Calculated properties

Formula; Space group; System; Theory; Remark; Surface energy γ [J/m²]
YFeGe2; R-3m; (11-20) surface, 8.0 Å film; hybrid DFT (HSE06); "not the ground state; doubtful: it includes the strain energy of another functional's geometry"; 0.81
Ti4CuAl3; R3m; (11-20)-oriented surface, 5.7 Å film; optB88-vdW; doubtful: it includes the strain energy of another functional's geometry; 1.63
W7Co6; R-3m; (10-11)-oriented surface, 12.2 Å film; DFT (PBEsol); -; 3.67
Ru4Ir5; I4/mmm; (1 0 0)-oriented surface, 8.1 Å film; DFT (r2SCAN); -; 3.24
Fe2Co2Ni; I4mm; (1 0 0)-oriented surface, 4.9 Å film; DFT (r2SCAN); -; 2.53
Ti2Ni; Cmcm; (1 1 0)-oriented surface, 8.5 Å film; DFT (LDA); doubtful: it includes the strain energy of another functional's geometry; 2.35
TaIr; Pmma; (0 0 1)-oriented surface, 14.4 Å film; hybrid DFT (HSE06); doubtful: it includes the strain energy of another functional's geometry; 2.61
RhCu3Ga3; P63/m; (0001) surface, 8.2 Å film; HISS; doubtful: it includes the strain energy of another functional's geometry; 1.08
pyrite-type FeTe2; Pa-3; (001) surface, 9.3 Å film; DFT (PBEsol); -; 0.98
Ti3GaC; P4/mbm; (1 0 0)-oriented surface, 5.8 Å film; DFT (r2SCAN); -; 2.36
KAuCl2; C2/m; (010) surface, 14.8 Å film; HISS; doubtful: it includes the strain energy of another functional's geometry; 0.10
NiSi; P4/mmm; (1 1 0)-oriented surface, 9.2 Å film; PET-OMat-S (machine-learned potential); -; 1.02